First-principles data

crystal; system; theory; ZPVE [eV]; lowest normal-mode frequency (harmonic) [1/cm]; largest harmonic wavenumber [1/cm]
gaseous Cu(C2H4); name: (ethylene)copper; ωB97X-D3(BJ); 1.428; 118; 3263